Computed values

Task: estimate the HSE06 result for a (001) film of TiO2 (about 7 Å thick, with Hf for the outermost Ti).
Answer: theoretical min. direct gap 3.721 eV

Task: estimate the LDA result for a neutral aluminum interstitial in Al2BaS4 [P4/nbm] (supercell of 28 atoms).
Answer: net spin magnetisation per cell 0.999 μ_B and maximum local spin moment 0.125 μ_B

Q: What does r2SCAN-L give for In substituting for Sr in SrO2 [Cmcm] (1 in 12)?
A: The net spin magnetisation per cell is 1 μ_B and the maximum local spin moment is 0.250 μ_B.

Task: estimate the HSE06 result for the (001) surface of Au5In2 [C2/c] (thickness t = 15.0 Å) (remark: doubtful: it includes the strain energy of another functional's geometry).
Answer: surface energy 0.9 J m⁻²

Q: What does HSEsol give for a neutral aluminum vacancy defect (site 8 of 9) in Al9CuNiPt4 [Cm] (supercell of 45 atoms)?
A: The mean density of states in a window of roughly ±0.4 eV centred on EF is 0.346 states/eV per atom.

Q: What does HSEsol give for a slab model of the (110) surface of CuLa3O6 (slab thickness of about 10 Å, surface indexed in the ordered cell)?
A: The theoretical Eg is 2.1 eV.

Task: estimate the HSE06 result for Ca3Bi3As2PS3 [Cm].
Answer: avg. distance from S to its 6 NNs 2.947 Å

Task: estimate the PET-MAD-S 1.6 (machine-learned potential) result for silver on the molybdenum site in D019 Ir3Mo (1 in every 6 substituted).
Answer: energy of substitution 2.5 eV

Q: What does LDA give for Ag2BaPd [R-3m]?
A: The mean density of states in a window of roughly ±0.2 eV centred on EF is 0.384 states/eV per atom and the average Fermi velocity is 6.458 10⁵ m/s.

Q: What does PBEsol give for boron on the germanium site in thortveitite-type Ge2O7Sc2 [C2/m] (1 in every 6 substituted)?
A: The a-axis lattice constant is 6.405 Å, the b is 8.698 Å, the cell parameter along the c axis is 4.855 Å, the avg. dopant–NN distance (4 neighbors) is 1.494 Å and the relative change in volume per atom is -3.264 %.

Task: estimate the PBEsol result for the (100) surface of In3GaAl2N6 [C2] (9.9 Å film).
Answer: VBM depth below vacuum 5.3 eV

Q: What does HSE06 give for a neutral silicon vacancy defect (site 2 of 5) in GeSi2 [P-4m2] (Si-rich case, periodic cell with 48 atoms) (remark: doubtful: it includes the strain energy of another functional's geometry)?
A: The ΔEf is 3.5 eV.